Calculated properties

Crystal & Symmetry & Case & Theory & Remark & Result \\
\hline
PtH$_4$ & I4$_1$md, #109 & +2% biaxial strain in the (001) plane & DFT (PBEsol) & - & wavenumber of the lowest-lying optical phonon at the Brillouin zone centre (negative if imaginary) 118.8 cm-1 \\
BaCaCu$_2$Se$_4$ & P4/mmm, #123 & - & DFT (PBE) & - & density ρ 4.989 g/cm^3; average distance from each atom to its closest neighbor 2.662 Å; unit cell dimension a 4.925 Å; c-axis length 8.513 Å; mean distance d$_{avg}$ of the 8 nearest atoms from the Ba site 3.376 Å \\
SbB$_7$N$_8$ & Imm2, #44 & - & PBE+D3(BJ) & - & density ρ 3.179 g/cm^3; average distance from each atom to its closest neighbor 1.508 Å; unit cell dimension a 2.613 Å; b lattice parameter 25.87 Å; c-axis length 4.783 Å; mean distance d$_{avg}$ of the 3 nearest atoms from the Sb site 1.834 Å \\
Hf3Ti2O10 & I4/mmm & on the lattice of Hf3Zr2O10 & DFT (r2SCAN) & - & electron effective mass m* 2.34 m₀ \\
VNiSi & F-43m, #216 & - & DFT (PBE) & - & average DOS within approximately ±0.2 eV of the Fermi level 1.300 states/eV per atom; mean magnitude of the group velocity on the Fermi surface 1.439 10⁵ m/s; spin polarisation in the vicinity of the Fermi level 80.12 %; maximum atom-resolved spin moment 0.746 Bohr magnetons \\
Ru$_2$Co$_3$Ni$_3$ & P-4m2, #115 & - & DFT (PBEsol) & doubtful & total magnetic moment per atom 0.64 μB/atom \\
TaWCo6 & P4/mmm & - & DFT (PBEsol) & - & density ρ 13.13 g/cm^3; average distance from each atom to its closest neighbor 2.501 Å; unit cell dimension a 3.567 Å; c-axis length 7.136 Å; mean distance d$_{avg}$ of the 12 nearest atoms from the W site 2.503 Å \\
α-GeTe & - & - & HSEsol & - & theoretical lowest direct band-gap energy E$_{dir}$ 0.735 eV \\
CaMgMnO$_4$ & Fmm2, #42 & - & DFT (PBE) & - & total magnetic moment per atom 0.00 μB/atom \\
In$_6$TeSe$_2$S$_3$ & Cm, #8 & -1.2% uniaxial strain along [100] & r²SCAN+D3(BJ) & - & theoretical E$_{gap}$ 0.86 eV \\
Ba$_2$SrSn$_3$O$_9$ & Cmmm, #65 & - & DFT (PBEsol) & - & E$_{form}$ -2.31 eV atom⁻¹ \\
La$_2$TiMnO$_6$ & Fm-3m, #225 & - & DFT-LDA & - & E$_{form}$ -3.28 eV atom⁻¹ \\